Computed values

Formula; Space group; Case; Method; Calculated bandgap [eV]
Cd2ZnTe3; C2; (100) surface, 20.2 Å slab; HSE06 hybrid DFT; 2.0